First-principles data

Randomly distributed Zn_Ru substitutional defects in Ru [P6₃/mmc] (defect-to-lattice-site ratio 3.1:100) was studied in r²SCAN on PBEsol geometries, where its approximate Ru share of the projected DOS at the Fermi level equals 99 % and its approximate Zn share of the projected DOS at the Fermi level equals 1 %.
Randomly placed Zr atoms on Ti sites in TiSi2 [Fddd] (24.8 per 100 lattice sites, or 74% of the Ti sites) was studied in r²SCAN on PBEsol geometries, where its approximate Ti share of the projected DOS at the Fermi level equals 27 %, its approximate Si share of the projected DOS at the Fermi level equals 25 % and its approximate Zr share of the projected DOS at the Fermi level equals 48 %.
Within r²SCAN on PBEsol geometries, randomly distributed Ni_Al substitutional defects in Al₃Sc [Pm3̄m] (12.0 defects per 100 lattice sites, i.e. 16% of the Al sublattice) is found to have an approximate Sc share of the projected DOS at the Fermi level of 45 %, an approximate Al share of the projected DOS at the Fermi level of 16 % and an approximate Ni share of the projected DOS at the Fermi level of 39 %.
Randomly distributed Mo_W substitutional defects in WC [P6̄m2] (2.9 defects per 100 lattice sites, i.e. 6% of the W sublattice) was studied in r²SCAN on PBEsol geometries, where its approximate W share of the projected DOS at the Fermi level equals 82 %, its approximate C share of the projected DOS at the Fermi level equals 13 % and its approximate Mo share of the projected DOS at the Fermi level equals 6 %.
a-Ni₅₄Al₃₆C₁₀ (liquid-quenched) was studied in r²SCAN on PBEsol geometries (remark: some light atoms bonded to each other; not fully relaxed; a learned potential made the glass), where its approximate Ni share of the PDOS at EF equals 90 %, its approximate Al share of the PDOS at EF equals 6 % and its approximate C share of the PDOS at EF equals 4 %.
Within r²SCAN on PBEsol geometries, randomly placed Cl atoms on Ir sites in IrAl [Pm-3m] (6.1 per 100 lattice sites, or 12% of the Ir sites) (remark: many defects may have changed form on relaxing; not fully relaxed) is found to have an approximate Ir share of the projected DOS at the Fermi level of 91 %, an approximate Al share of the projected DOS at the Fermi level of 6 % and an approximate Cl share of the projected DOS at the Fermi level of 4 %.
Within DFT (PBEsol), a-Ni₄₈Al₁₂O₄₀ (rapid quench from the liquid, moments initialised ferromagnetically) (remark: its elements have begun to separate, so it may depend on the cell's size; a learned potential made the glass) is found to have an approximate Ni share of the PDOS at EF of 92 %, an approximate Al share of the PDOS at EF of 0.0 % and an approximate O share of the PDOS at EF of 8 %.